Calculated properties

According to DFT-r2SCAN, MgScSe$_2$ (R$\bar{3}$m) has a formation energy of -1.56 eV per atom.
According to DFT-r2SCAN, AlF$_4$Tl (C2/c) has a shear modulus of 30.3 GPa, a Young's modulus of 75.9 GPa, a Poisson ratio of 0.25, a density of 6.25 g/cm³, a hydrostatic bulk modulus of 51.1 GPa and a universal anisotropy index of 1.1. Measurements on AlF4Tl (tetragonal, P4/mmm) find a density of 6.09 g/cm³.